Calculated properties

Calculations on MgV$_{5}$O$_{12}$ in P1 with r2SCAN+U yield a 3d-projected electron count per V site in the occupied bands of 2.9, a centroid of the occupied V 3d PDOS (E$_{VBM}$ = 0) of -4.86 eV, a 2p-projected electron count per O site in the occupied bands of 4.8 and a centroid of the occupied O 2p PDOS (E$_{VBM}$ = 0) of -4.59 eV. Calculations on KBe$_{4}$SbO$_{7}$ in P6$_{3}$mc with r²SCAN yield a 2p-projected electron count per O site in the occupied bands of 5.1 and a centroid of the occupied O 2p PDOS (E$_{VBM}$ = 0) of -2.54 eV. With r²SCAN, we obtain for BaPt$_{3}$Ge$_{3}$ in Pm$\bar{3}$n a 4p-projected electron count per Ge site in the occupied bands of 2.8 and an occupied Ge 4p band centre relative to E$_{F}$ of -3.72 eV. With r2SCAN+U, we obtain for PuTiO$_{5}$ in C2/m a 6d-projected electron count per Pu site in the occupied bands of 1.5, a centroid of the occupied Pu 6d PDOS (E$_{VBM}$ = 0) of -3.70 eV, a 5f-projected electron count per Pu site in the occupied bands of 4.7, a centroid of the occupied Pu 5f PDOS (E$_{VBM}$ = 0) of -2.05 eV, a 3d-projected electron count per Ti site in the occupied bands of 1.9 and a centroid of the occupied Ti 3d PDOS (E$_{VBM}$ = 0) of -3.05 eV. Calculations on ZrRhP in Pnma with r²SCAN yield a 4d-projected electron count per Zr site in the occupied bands of 3.1, an occupied Zr 4d band centre relative to E$_{F}$ of -2.96 eV, a 4d-projected electron count per Rh site in the occupied bands of 8.3, an occupied Rh 4d band centre relative to E$_{F}$ of -3.20 eV, a 3p-projected electron count per P site in the occupied bands of 3.6 and an occupied P 3p band centre relative to E$_{F}$ of -4.89 eV. With r²SCAN, we obtain for CaLaPt$_{8}$B$_{2}$ in P6/mmm a 2p-projected electron count per B site in the occupied bands of 2.6 and an occupied B 2p band centre relative to E$_{F}$ of -5.39 eV. With r²SCAN, we obtain for Sc$_{6}$TeSe$_{3}$ in P2$_{1}$/m a 3d-projected electron count per Sc site in the occupied bands of 2.0, an occupied Sc 3d band centre relative to E$_{F}$ of -2.04 eV, a 5s-projected electron count per Te site in the occupied bands of 1.6, an occupied Te 5s band centre relative to E$_{F}$ of -12.96 eV, a 5p-projected electron count per Te site in the occupied bands of 4.5 and an occupied Te 5p band centre relative to E$_{F}$ of -4.70 eV. Calculations on Sc$_{5}$Mg$_{2}$Pd$_{2}$In in P4/mbm with r²SCAN yield a 3d-projected electron count per Sc site in the occupied bands of 1.9, an occupied Sc 3d band centre relative to E$_{F}$ of -1.60 eV, a 4d-projected electron count per Pd site in the occupied bands of 9.2, an occupied Pd 4d band centre relative to E$_{F}$ of -4.03 eV, a 5s-projected electron count per In site in the occupied bands of 1.3 and an occupied In 5s band centre relative to E$_{F}$ of -5.84 eV. With r²SCAN, we obtain for Ir$_{5}$Sn$_{7}$ in I4mm a 5d-projected electron count per Ir site in the occupied bands of 8.2, an occupied Ir 5d band centre relative to E$_{F}$ of -2.90 eV, a 5s-projected electron count per Sn site in the occupied bands of 1.4, an occupied Sn 5s band centre relative to E$_{F}$ of -7.91 eV, a 5p-projected electron count per Sn site in the occupied bands of 2.5 and an occupied Sn 5p band centre relative to E$_{F}$ of -3.95 eV. Calculations on CaMg(HAsO$_{4}$)$_{2}$·2H$_{2}$O in P$\bar{1}$ with r2SCAN+rVV10 yield a 1s-projected electron count per H site in the occupied bands of 0.3, a centroid of the occupied H 1s PDOS (E$_{VBM}$ = 0) of -6.24 eV, a 4s-projected electron count per As site in the occupied bands of 0.5, a centroid of the occupied As 4s PDOS (E$_{VBM}$ = 0) of -8.21 eV, a 4p-projected electron count per As site in the occupied bands of 1.2 and a centroid of the occupied As 4p PDOS (E$_{VBM}$ = 0) of -4.28 eV. Calculations on C$_{7}$H$_{19}$Cl$_{2}$IrOP$_{2}$ in Pc with r2SCAN+rVV10 yield a 5d-projected electron count per Ir site in the occupied bands of 7.6, a centroid of the occupied Ir 5d PDOS (E$_{VBM}$ = 0) of -2.50 eV, a 1s-projected electron count per H site in the occupied bands of 0.6, a centroid of the occupied H 1s PDOS (E$_{VBM}$ = 0) of -4.49 eV, a 2p-projected electron count per C site in the occupied bands of 3.3 and a centroid of the occupied C 2p PDOS (E$_{VBM}$ = 0) of -4.56 eV. With r2SCAN+rVV10, we obtain for MnCPH$_{6}$Cl$_{3}$ in P1 a 3d-projected electron count per Mn site in the occupied bands of 5.2, a centroid of the occupied Mn 3d PDOS (E$_{VBM}$ = 0) of -2.05 eV, a 2p-projected electron count per C site in the occupied bands of 3.5, a 3p-projected electron count per P site in the occupied bands of 2.9, a 1s-projected electron count per H site in the occupied bands of 0.7 and a centroid of the occupied H 1s PDOS (E$_{VBM}$ = 0) of -6.35 eV. Calculations on LaZn2InAl in I-4m2 with r²SCAN yield a 5d-projected electron count per La site in the occupied bands of 2.5, an occupied La 5d band centre relative to E$_{F}$ of -1.98 eV, a 4f-projected electron count per La site in the occupied bands of 0.1, an occupied La 4f band centre relative to E$_{F}$ of -1.52 eV, a 3d-projected electron count per Zn site in the occupied bands of 9.9 and an occupied Zn 3d band centre relative to E$_{F}$ of -7.52 eV. Calculations on Rb$_{3}$K$_{2}$AgF$_{6}$ in C2/m with r²SCAN yield a 4p-projected electron count per Rb site in the occupied bands of 6.0, a centroid of the occupied Rb 4p PDOS (E$_{VBM}$ = 0) of -9.16 eV, a 3p-projected electron count per K site in the occupied bands of 6.0, a centroid of the occupied K 3p PDOS (E$_{VBM}$ = 0) of -11.46 eV, a 4d-projected electron count per Ag site in the occupied bands of 10 and a centroid of the occupied Ag 4d PDOS (E$_{VBM}$ = 0) of -0.77 eV. Calculations on LaNi$_{2}$GaGe in P4/nmm with r²SCAN yield a 5d-projected electron count per La site in the occupied bands of 2.2, an occupied La 5d band centre relative to E$_{F}$ of -2.62 eV, a 4f-projected electron count per La site in the occupied bands of 0.2, an occupied La 4f band centre relative to E$_{F}$ of -1.74 eV, a 3d-projected electron count per Ni site in the occupied bands of 8.9 and an occupied Ni 3d band centre relative to E$_{F}$ of -1.84 eV. Calculations on C$_{9}$H$_{12}$N$_{2}$O$_{5}$ in C2 with r2SCAN+rVV10 yield a 2p-projected electron count per C site in the occupied bands of 2.5, a centroid of the occupied C 2p PDOS (E$_{VBM}$ = 0) of -5.79 eV, a 1s-projected electron count per H site in the occupied bands of 0.6, a centroid of the occupied H 1s PDOS (E$_{VBM}$ = 0) of -6.61 eV, a 2p-projected electron count per O site in the occupied bands of 4.7 and a centroid of the occupied O 2p PDOS (E$_{VBM}$ = 0) of -4.27 eV. Calculations on Tl2PbHgCl6 in R3 with r2SCAN+rVV10 yield a 6s-projected electron count per Tl site in the occupied bands of 2.0, a centroid of the occupied Tl 6s PDOS (E$_{VBM}$ = 0) of -3.35 eV, a 6p-projected electron count per Tl site in the occupied bands of 0.7, a 6s-projected electron count per Pb site in the occupied bands of 1.9, a centroid of the occupied Pb 6s PDOS (E$_{VBM}$ = 0) of -6.17 eV and a 6p-projected electron count per Pb site in the occupied bands of 1.3. With r²SCAN, we obtain for CrNi$_{2}$ in Cmcm a 3d-projected electron count per Cr site in the occupied bands of 5.1, an occupied Cr 3d band centre relative to E$_{F}$ of -2.42 eV, a 3d-projected electron count per Ni site in the occupied bands of 8.8 and an occupied Ni 3d band centre relative to E$_{F}$ of -2.18 eV. Calculations on Sr2PtAu3Sn4 in P-4m2 with r²SCAN yield a 5d-projected electron count per Pt site in the occupied bands of 9.2, an occupied Pt 5d band centre relative to E$_{F}$ of -3.11 eV, a 5d-projected electron count per Au site in the occupied bands of 9.7, an occupied Au 5d band centre relative to E$_{F}$ of -5.12 eV, a 5s-projected electron count per Sn site in the occupied bands of 1.6 and an occupied Sn 5s band centre relative to E$_{F}$ of -7.51 eV. Calculations on CsAgBaBr$_{4}$ in P2$_{1}$/m with r2SCAN+rVV10 yield a 4p-projected electron count per Br site in the occupied bands of 5.7 and a centroid of the occupied Br 4p PDOS (E$_{VBM}$ = 0) of -1.93 eV. Calculations on Ba$_{2}$YbBiO$_{6}$ in R$\bar{3}$ with r²SCAN yield a 6s-projected electron count per Bi site in the occupied bands of 1.0, a centroid of the occupied Bi 6s PDOS (E$_{VBM}$ = 0) of -8.87 eV, a 6p-projected electron count per Bi site in the occupied bands of 1.1, a centroid of the occupied Bi 6p PDOS (E$_{VBM}$ = 0) of -4.27 eV, a 2p-projected electron count per O site in the occupied bands of 5.1 and a centroid of the occupied O 2p PDOS (E$_{VBM}$ = 0) of -2.05 eV. Calculations on La$_{2}$Au$_{4}$Zn$_{3}$In in P$\bar{4}$m2 with r²SCAN yield a 3d-projected electron count per Zn site in the occupied bands of 10, an occupied Zn 3d band centre relative to E$_{F}$ of -7.44 eV, a 5s-projected electron count per In site in the occupied bands of 1.4, an occupied In 5s band centre relative to E$_{F}$ of -5.76 eV, a 5p-projected electron count per In site in the occupied bands of 2.7 and an occupied In 5p band centre relative to E$_{F}$ of -2.77 eV. Calculations on K2Pt(CN)4Br2 in P21/c with r²SCAN yield a 2p-projected electron count per N site in the occupied bands of 3.6, a centroid of the occupied N 2p PDOS (E$_{VBM}$ = 0) of -2.41 eV, a 4p-projected electron count per Br site in the occupied bands of 5.3 and a centroid of the occupied Br 4p PDOS (E$_{VBM}$ = 0) of -1.03 eV. Calculations on Sc3HfBi4 in Cmmm with r2SCAN+rVV10 yield a 3d-projected electron count per Sc site in the occupied bands of 1.8, an occupied Sc 3d band centre relative to E$_{F}$ of -2.46 eV, a 5d-projected electron count per Hf site in the occupied bands of 2.9, a 6s-projected electron count per Bi site in the occupied bands of 1.7, an occupied Bi 6s band centre relative to E$_{F}$ of -11.57 eV and a 6p-projected electron count per Bi site in the occupied bands of 3.9. Calculations on ScIr$_{2}$Ga$_{7}$ in I4/mmm with r²SCAN yield a 4p-projected electron count per Ga site in the occupied bands of 2.0 and an occupied Ga 4p band centre relative to E$_{F}$ of -3.86 eV. With r2SCAN+rVV10, we obtain for K$_{4}$AuICl$_{2}$ in P2/m a 3p-projected electron count per Cl site in the occupied bands of 5.8 and a centroid of the occupied Cl 3p PDOS (E$_{VBM}$ = 0) of -2.30 eV. With r²SCAN, we obtain for Be2(BO3)Br in R-3c a 2p-projected electron count per B site in the occupied bands of 1.0, a centroid of the occupied B 2p PDOS (E$_{VBM}$ = 0) of -6.35 eV, a 2p-projected electron count per O site in the occupied bands of 5.0, a centroid of the occupied O 2p PDOS (E$_{VBM}$ = 0) of -5.10 eV, a 4p-projected electron count per Br site in the occupied bands of 5.4 and a centroid of the occupied Br 4p PDOS (E$_{VBM}$ = 0) of -0.88 eV. With r²SCAN, we obtain for ScMg$_{2}$Zn in Cmcm a 3d-projected electron count per Sc site in the occupied bands of 2.3, an occupied Sc 3d band centre relative to E$_{F}$ of -1.14 eV, a 3d-projected electron count per Zn site in the occupied bands of 10 and an occupied Zn 3d band centre relative to E$_{F}$ of -7.09 eV. Calculations on Zn$_{2}$InGa$_{2}$ in I4/mmm with r²SCAN yield a 4s-projected electron count per Ga site in the occupied bands of 1.3, an occupied Ga 4s band centre relative to E$_{F}$ of -6.07 eV, a 4p-projected electron count per Ga site in the occupied bands of 2.4 and an occupied Ga 4p band centre relative to E$_{F}$ of -3.90 eV. With r2SCAN+rVV10, we obtain for Ag$_{2}$MnGeTe$_{4}$ in I$\bar{4}$2m a 4d-projected electron count per Ag site in the occupied bands of 9.9, a centroid of the occupied Ag 4d PDOS (E$_{VBM}$ = 0) of -4.05 eV, a 3d-projected electron count per Mn site in the occupied bands of 5.4, a centroid of the occupied Mn 3d PDOS (E$_{VBM}$ = 0) of -3.48 eV, a 4s-projected electron count per Ge site in the occupied bands of 1.4 and a centroid of the occupied Ge 4s PDOS (E$_{VBM}$ = 0) of -9.62 eV. With r²SCAN, we obtain for Zr$_{6}$RuAs$_{2}$ in P$\bar{6}$2m a 4d-projected electron count per Zr site in the occupied bands of 3.1, an occupied Zr 4d band centre relative to E$_{F}$ of -1.88 eV, a 4d-projected electron count per Ru site in the occupied bands of 7.3, an occupied Ru 4d band centre relative to E$_{F}$ of -2.75 eV, a 4s-projected electron count per As site in the occupied bands of 1.5 and an occupied As 4s band centre relative to E$_{F}$ of -11.65 eV. With r²SCAN, we obtain for Ca$_{2}$Ni$_{2}$Ga$_{3}$ in C2/m a 3d-projected electron count per Ni site in the occupied bands of 8.9, an occupied Ni 3d band centre relative to E$_{F}$ of -1.90 eV, a 4s-projected electron count per Ga site in the occupied bands of 1.3, an occupied Ga 4s band centre relative to E$_{F}$ of -6.57 eV, a 4p-projected electron count per Ga site in the occupied bands of 2.7 and an occupied Ga 4p band centre relative to E$_{F}$ of -2.93 eV.